* Rh4As4Te3S (Cm): MACE-MPA-0 (machine-learned potential) ΔEf -0.50 eV per atom
* V4CuGa (Cmmm): r2SCAN ΔEf -0.02 eV per atom
* cubic F3H5Sr4 (P-43m): PBEsol ΔEf -1.83 eV per atom
* AuGaSn (F-43m): rev-vdW-DF2 ΔEf -0.16 eV per atom
* Cu2InGaSe2Te2 (C2): r2SCAN ΔEf -0.44 eV per atom
* tetragonal ordered Mg0.5Zn0.5S (I41/amd): r2SCAN ΔEf -1.17 eV per atom
* ZrTi2CuN (P4/mmm): PET-OMAD-S (machine-learned potential) ΔEf -0.84 eV per atom
* orthorhombic KLiO (Cmce): MACE-MPA-0 (machine-learned potential) ΔEf -1.50 eV per atom
* tetragonal Au6MoZn (P4/mmm): MACE-MPA-0 (machine-learned potential) ΔEf 0.16 eV per atom
* rhombohedral ordered CdS0.25Se0.5Te0.25 (R3m): PBEsol ΔEf -0.52 eV per atom
* cubic Au4CdSc (F-43m): r2SCAN ΔEf -0.33 eV per atom
* orthorhombic Sc2Se4Zr (Cmmm): r2SCAN ΔEf -1.82 eV per atom
* monoclinic BaP (C2/m): SG4 ΔEf -1.00 eV per atom
* rhombohedral Cd2Fe3Si (R-3m): SevenNet-0 (machine-learned potential) ΔEf 0.03 eV per atom
* monoclinic CN3Ta4 (Pm): LDA ΔEf -1.23 eV per atom
* TaAu3Al2 (P4/mmm): LDA ΔEf -0.27 eV per atom
* CaAu4ZnIn (I-4m2): GAM ΔEf -0.24 eV per atom
* Cs3RbSr2Ca2As4 (Fmm2): PBEsol+D3(BJ) (remark: doubtful: it includes the strain energy of another functional's geometry) ΔEf -0.84 eV per atom
* SrGaTaS5 (C2/c): WC (remark: doubtful: it includes the strain energy of another functional's geometry) ΔEf -1.13 eV per atom
* tetragonal Ag2KSbSe4 (I-42m): BEEF-vdW ΔEf -0.39 eV per atom
* rhombohedral ordered In0.8Ga0.2As0.2Sb0.8 (R3m): r2SCAN ΔEf -0.25 eV per atom
* tetragonal C3NbSi2 (I-4m2): MS1 ΔEf 0.15 eV per atom
* tetragonal BaBr3Cs (I4/mcm): PBEsol ΔEf -2.16 eV per atom
* CdSn4Se5 (I4/m): LDA (remark: doubtful: it includes the strain energy of another functional's geometry) ΔEf -0.43 eV per atom